DFT results

compound  symmetry  system  theory  remark  formation energy [eV per atom]  experiment
tetragonal InHg$_2$AgSe$_4$  I$\bar{4}$2m, #121  -  mBEEF  -  -0.34  -
LuPd3Au  Cm  -  PET-OMat-S (machine-learned potential)  -  -0.70  -
monoclinic VH$_4$O$_2$Cl$_2$  C2/m, #12  -  AM05  not the ground state  -1.13  -
tetragonal Fe$_5$SiGe$_2$  I4/mmm, #139  -  MACE-MPA-0 (machine-learned potential)  -  -0.11  -
monoclinic HfCu$_2$Se$_3$  P2$_1$/m, #11  freestanding sheet, 1 layer thick  r²SCAN+D3(BJ)-ATM  -  -0.75  -
tetragonal Mn$_4$Ti$_6$ZrHf  I4/mmm, #139  -  AM05  -  -0.15  -
orthorhombic Cu$_3$Au  Pmmm, #47  -  MS0  doubtful: it includes the strain energy of another functional's geometry  -0.04  Cu3Au (phase not stated): formation enthalpy -6.84 kcal/mol (298.15 K)
orthorhombic Nb$_3$Ag$_2$Se$_6$Te  Amm2, #38  -  DFT-r2SCAN  -  -0.75  -
triclinic In$_2$AlSe$_3$  P1, #1  freestanding sheet, 1 layer thick  rev-vdW-DF2  -  -0.53  -
monoclinic Cu$_3$Ba$_4$  C2/m, #12  -  MS-PBEl  doubtful: it includes the strain energy of another functional's geometry  0.07  -
FrGaS2  C2/c  -  PET-MAD-S 1.6 (machine-learned potential)  -  -1.23  -
YRhAu2  I-4m2  -  r²SCAN+SOC  doubtful: it includes the strain energy of another functional's geometry  -0.68  -
tetragonal InAgMg$_2$Ba  I4mm, #107  -  DFT-r2SCAN  -  -0.29  -
Fe7Co5PdNi  P4mm  -  vdW-DF2  doubtful: it includes the strain energy of another functional's geometry  0.05  -
rhombohedral V$_2$CGe  R3m, #160  -  DFT (LDA)  doubtful: it includes the strain energy of another functional's geometry  -0.53  -
rhombohedral Ge$_2$O$_3$  R$\bar{3}$, #148  freestanding sheet, 1 layer thick  rev-vdW-DF2  -  -1.58  -